First-principles data

PBE0-D3(BJ)//ωB97X-D3(BJ) gives Cl⁺ fragment ion production via e⁻ + GaFCl2 → GaFCl + Cl⁺ + 2e⁻ in the gas phase (remark: not checked against measurements) a thermochemical threshold energy at 0 K of 17.02 eV.
PBE0-D3(BJ)//ωB97X-D3(BJ) gives the GeH2(SH) + H⁻ channel of DEA to gaseous GeH3(SH) (remark: not checked against measurements) a thermochemical threshold energy at 0 K of 2.71 eV.
r2SCAN-D4//ωB97X-D3(BJ) gives the gas-phase dissociative ionization e⁻ + BH2(OiPr) → BH(OiPr) + H⁺ + 2 e⁻ (remark: not checked against measurements) a thermochemical threshold energy at 0 K of 17.81 eV.
CCSD(T)//ωB97X-D3(BJ) predicts that the gas-phase dissociative electron attachment e⁻ + Ti(OtBu) → Ti + OtBu⁻ (remark: not checked against measurements; a ground state's spin is unsure; spin-contaminated) has a thermochemical threshold energy at 0 K of 2.34 eV.
CCSD(T)//ωB97X-D3(BJ) gives the gas-phase dissociative ionization e⁻ + nBuSH → nBu + SH⁺ + 2 e⁻ (parent molecule: 1-butanethiol) (remark: not checked against measurements) a thermochemical threshold energy at 0 K of 13.47 eV.
CCSD(T)//ωB97X-D3(BJ) predicts that the gas-phase ion-pair formation e⁻ + YCl2(OEt) → YCl2⁻ + OEt⁺ (rearranged) + e⁻ (remark: not checked against measurements) has a thermochemical threshold energy at 0 K of 9.84 eV.
B2GP-PLYP-D3(BJ)//ωB97X-D3(BJ) predicts that the gas-phase dissociative electron attachment e⁻ + YCl3(AsH3) → YCl2(AsH3) + Cl⁻ (remark: not checked against measurements) has a thermochemical threshold energy at 0 K of 2.23 eV.
CCSD(T)//ωB97X-D3(BJ) gives the gas-phase ion-pair formation e⁻ + HfCl3(NHMe) → HfCl3⁻ + NHMe⁺ (rearranged) + e⁻ (remark: not checked against measurements) a thermochemical threshold energy at 0 K of 8.94 eV.
r2SCAN-D4//ωB97X-D3(BJ) gives the gas-phase dissociative electron attachment e⁻ + SiH2MeCl → SiHMeCl + H⁻ (remark: not checked against measurements) a thermochemical threshold energy at 0 K of 3.05 eV.
CCSD(T)//ωB97X-D3(BJ) gives the gas-phase dissociative electron attachment e⁻ + SnMe2F2 → SnMeF2 + CH3⁻ (remark: not checked against measurements) a thermochemical threshold energy at 0 K of 2.94 eV.
PBE0-D3(BJ)//ωB97X-D3(BJ) gives ion-pair production in the gas phase (e + SnF4(C2H4) → C2H4⁺ + SnF4⁻ + e) (remark: not checked against measurements) a thermochemical threshold energy at 0 K of 8.08 eV.
CCSD(T)//ωB97X-D3(BJ) predicts that the gas-phase dissociative ionization e⁻ + AlHEt → AlEt + H⁺ + 2 e⁻ (remark: not checked against measurements) has a thermochemical threshold energy at 0 K of 15.57 eV.
B2GP-PLYP-D3(BJ)//ωB97X-D3(BJ) gives dissociative ionization of gaseous SnCl2(OH2) by electron impact to give SnCl2 + H2O⁺ + 2 e⁻ (remark: not checked against measurements) a thermochemical threshold energy at 0 K of 13.09 eV.
ωB97M-V//ωB97X-D3(BJ) gives the dissociative attachment process e + SrI2 → I + SrI⁻ in the gas phase (remark: not checked against measurements) a thermochemical threshold energy at 0 K of 2.37 eV.
B2GP-PLYP-D3(BJ)//ωB97X-D3(BJ) predicts that the gas-phase dissociative ionization e⁻ + MgCl(SMe) → MgCl + SMe⁺ + 2 e⁻ (remark: not checked against measurements) has a thermochemical threshold energy at 0 K of 12.24 eV.
ωB97M-V//ωB97X-D3(BJ) gives the gas-phase ion-pair formation e⁻ + Cu(NH2)(acac) → Cu(NH2)⁺ + acac⁻ + e⁻ (acac: acetylacetonato) (remark: not checked against measurements) a thermochemical threshold energy at 0 K of 8.35 eV.
ωB97M-V//ωB97X-D3(BJ) predicts that the gas-phase ion-pair formation e⁻ + AlMe2(GeH3) → AlMe2⁺ + GeH3⁻ + e⁻ (remark: not checked against measurements) has a thermochemical threshold energy at 0 K of 7.38 eV.
B2GP-PLYP-D3(BJ)//ωB97X-D3(BJ) gives the gas-phase dissociative electron attachment e⁻ + GeClI3 → GeI3⁻ + Cl (remark: not checked against measurements) a thermochemical threshold energy at 0 K of -0.22 eV.
r2SCAN-D4//ωB97X-D3(BJ) gives the gas-phase dissociative electron attachment e⁻ + Ga(SiH3)3 → Ga(SiH3)2⁻ + SiH3 (remark: not checked against measurements) a thermochemical threshold energy at 0 K of 0.83 eV.
PBE0-D3(BJ)//ωB97X-D3(BJ) predicts that the gas-phase ion-pair formation e⁻ + AlMe2(O2CH) → AlMe2⁺ + O2CH⁻ + e⁻ (remark: not checked against measurements) has a thermochemical threshold energy at 0 K of 8.61 eV.
ωB97M-V//ωB97X-D3(BJ) gives the gas-phase dissociative ionization e⁻ + tBu → CMe2 + CH3⁺ + 2 e⁻ (parent molecule: tert-butyl radical) (remark: not checked against measurements; a ground state's spin is unsure) a thermochemical threshold energy at 0 K of 13.68 eV.
r2SCAN-D4//ωB97X-D3(BJ) predicts that the gas-phase dissociative ionization e⁻ + ZnMe(OAc) → Zn(OAc)⁺ + CH3 + 2 e⁻ (remark: not checked against measurements) has a thermochemical threshold energy at 0 K of 11.01 eV.
B2GP-PLYP-D3(BJ)//ωB97X-D3(BJ) predicts that the gas-phase dissociative electron attachment e⁻ + iPrNH2 → NHiPr + H⁻ (parent molecule: isopropylamine) (remark: not checked against measurements) has a thermochemical threshold energy at 0 K of 3.65 eV.
B2GP-PLYP-D3(BJ)//ωB97X-D3(BJ) gives the gas-phase dissociative ionization e⁻ + Si(iBu)Cl2 → Si(iBu)Cl + Cl⁺ + 2 e⁻ (remark: not checked against measurements) a thermochemical threshold energy at 0 K of 16.30 eV.